DFT results

crystal  symmetry  case  theory  work function Φ [eV]
(100) monoclinic Ge1 Sc5 Se5 surface  C2/m  17.1 Å film  TM  3.77
CoNiSi2  Pmc21  (010) surface, 17.3 Å film  PBEsol  4.24